Computed values

Q: What does MACE-MPA-0 (machine-learned potential) give for ordered Ta0.4Nb0.6C (Immm, orthorhombic)?
A: The atomic volume is 11 A^3/atom.